Calculated properties

Compound; Symmetry; Case; Theory; Mean atomic volume [Å^3/atom]
triclinic RbGa4O(OH)3F8; P1; no spin; r2SCAN meta-GGA; 13
hexagonal CsTa8Si8N20; P-6m2; -; r2SCAN meta-GGA; 13